First-principles data

Calculations on a complex of a Ti-on-Si substitution and the H interstitial in 4H-silicon carbide (at the k site of Si, total magnetic moment 0 μ_B for q = +1 and 1 μ_B for q = 0) with HSE (remark: one charge is never the lowest (negative U)) yield a mass-weighted atomic displacement between the relaxed +1 and 0 charge states of 3.01 amu^½ Å and a ΔR_max between charge states +1 and 0 of 0.56 angstrom.
Calculations on a complex of a B-on-Ga substitution and a Li-on-Ga substitution in hexagonal gallium(III) nitride (spin-polarized, total moment 0 μB at charge state 0 and 1 μB at charge state -1) with HISS (remark: the same atoms are lower as another defect) yield a mass-weighted atomic displacement between the relaxed 0 and -1 charge states of 4.90 amu^½ Å and a ΔR_max between charge states 0 and -1 of 0.67 angstrom.
With r²SCAN, we obtain for a complex of a Ge-on-Si substitution and a Hf-on-Si substitution in beta-silicon nitride [P6_3/m, #176] (spin-polarized, total moment 0 μB at charge state 0 and 1 μB at charge state -1) (remark: one charge is never the lowest (negative U); the pair isn't bound at some charges) a mass-weighted atomic displacement between the relaxed 0 and -1 charge states of 2.36 amu^½ Å and a ΔR_max between charge states 0 and -1 of 0.14 angstrom.
With HSE, we obtain for a Ru-on-Ti substitution in rutile titania (spin-polarized, total moment 2 μB at charge state 0 and 1 μB at charge state -1) (remark: depends on the cell's size) a mass-weighted atomic displacement between the relaxed 0 and -1 charge states of 1.49 amu^½ Å and a ΔR_max between charge states 0 and -1 of 0.07 angstrom.
Calculations on a complex of a Zr-on-Ga substitution and a vacancy on the O sublattice in monoclinic gallia (Ga site of CN 6 (mean Ga–O 2.00 Å) plus O site of CN 4 (mean O–Ga 2.01 Å), net spin 1 μB at charge +2, 0 μB at charge +1, metastable at charges +2 and +1) with HISS (remark: one charge is never the lowest (negative U); the pair isn't bound at some charges) yield a mass-weighted atomic displacement between the relaxed +2 and +1 charge states of 3.57 amu^½ Å and a ΔR_max between charge states +2 and +1 of 0.33 angstrom.
With r²SCAN, we obtain for substitutional Pd in cubic diamond (carbon) (spin-polarized, total moment 3 μB at charge state -1 and 2 μB at charge state -2) (remark: one charge would lose its carrier to a band) a mass-weighted atomic displacement between the relaxed -1 and -2 charge states of 1.16 amu^½ Å and a ΔR_max between charge states -1 and -2 of 0.10 angstrom.
Calculations on a complex of a N-on-O substitution and a vacancy on the O sublattice in monoclinic hafnium dioxide (3-fold Hf-coordinated O site (mean distance 2.08 Å) and 3-fold Hf-coordinated O site (mean distance 2.08 Å), total magnetic moment 1 μB for q = +2 and 0 μB for q = +1, metastable configuration for q = +1) with r²SCAN (remark: one charge is never the lowest (negative U)) yield a mass-weighted atomic displacement between the relaxed +2 and +1 charge states of 2.95 amu^½ Å and a ΔR_max between charge states +2 and +1 of 0.14 angstrom.
Calculations on a vanadium-on-Zn substitution in wurtzite zinc(II) oxide (spin-polarized, total moment 1 μB at charge state +2 and 2 μB at charge state +1) with HSE yield a mass-weighted atomic displacement between the relaxed +2 and +1 charge states of 1.65 amu^½ Å and a ΔR_max between charge states +2 and +1 of 0.12 angstrom.
With HSE, we obtain for Mg on In's site next to a vacancy of In in bixbyite In2O3 [Ia-3] (on the In site with 6 O neighbours at a mean 2.18 Å and the In site with 6 O neighbours at a mean 2.19 Å, net spin 2 μB at charge 0 and 1 μB at charge -1) a mass-weighted atomic displacement between the relaxed 0 and -1 charge states of 4.56 amu^½ Å and a ΔR_max between charge states 0 and -1 of 0.61 angstrom.
Calculations on the B interstitial in low quartz (silicon dioxide) (M_tot = 1 μ_B at q = 0, M_tot = 0 μ_B at q = -1, metastable state at q = 0) with HSE (remark: one charge is never the lowest (negative U)) yield a mass-weighted atomic displacement between the relaxed 0 and -1 charge states of 7.10 amu^½ Å and a ΔR_max between charge states 0 and -1 of 1.29 angstrom.
Calculations on Cu on La's site in hexagonal La2O3 [P-3m1] (net spin 1 μB at charge -1 and 0 μB at charge -2) with DD-r2SCAN (remark: it has rearranged away from the named sites) yield a mass-weighted atomic displacement between the relaxed -1 and -2 charge states of 7.52 amu^½ Å and a ΔR_max between charge states -1 and -2 of 1.12 angstrom.
Calculations on a vacancy on the O sublattice in tetragonal stannous oxide (spin-polarized, total moment 1 μB at charge state +1 and 0 μB at charge state 0) with HISS (remark: one charge is never the lowest (negative U)) yield a mass-weighted atomic displacement between the relaxed +1 and 0 charge states of 3.19 amu^½ Å and a ΔR_max between charge states +1 and 0 of 0.14 angstrom.